First-principles data

Within PBEsol, a nickel-on-tantalum substitution (NiTa) in wolframite-type ScTaO4 (site fraction 1/4) is found to have a ΔE_sub of 10.31 eV.
Within r²SCAN+rVV10, Au substituting for Pd (13-fold site) in BaCa4Pd5 (P4/mmm) (1 in 20) (remark: doubtful: it includes the strain energy of another functional's geometry) is found to have a ΔE_sub of -0.56 eV.
A sulfur-on-fluorine substitution (SF) in cubic LuF3 (Pm-3m) (site fraction 1/24) was studied in PBEsol, where its ΔE_sub equals 5.79 eV.
A selenium-on-antimony substitution (SeSb) in orthorhombic Al8PAs6Sb (Pmm2) (site fraction 1/4) was studied in r2SCAN (remark: doubtful), where its ΔE_sub equals -0.50 eV.
Pt substituting for Cd in CdSe (Fm-3m) (1 in 27) was studied in r²SCAN+rVV10, where its ΔE_sub equals 1.50 eV.
A zinc-on-platinum substitution (ZnPt) in B20 PtAl (P213) (site fraction 1/16) was studied in BEEF-vdW (remark: doubtful: it includes the strain energy of another functional's geometry), where its ΔE_sub equals 1.68 eV.
Zn substituting for Ga in LaRh2GaGe (I4mm) (1 in 5) was studied in r²SCAN+D3(BJ)-ATM+SOC, where its ΔE_sub equals 0.79 eV.
A lead-on-barium substitution (PbBa) (9-fold site) in tetragonal Ba4Hf3O10 (I4/mmm) (site fraction 1/8) was studied in PBEsol, where its ΔE_sub equals 3.81 eV.